First-principles data

Within RPBE//r2SCAN+rVV10, the reaction Zr(OiPr)2* + 2 F* → Zr vacancy + ZrF2(OiPr)2(g) at a top Zr atom (originally bonded to 6 F; already out on the surface, 6.4 Å from its lattice site) on fluorinated m-ZrO$_{2}$($\bar{1}$11), F areal density 18.0 × 10¹⁴ cm⁻² (1.33 nm² supercell with the surface rebuilt) (remark: not checked against measurements; includes a rearrangement of the surface; the last uptake includes an O atom's return to its site; the surface has many rebuilt forms, and lower ones may exist; the surface is metastable, as it has a lower form) is found to have a ΔE$_{des}$ of the etch product of -0.04 eV.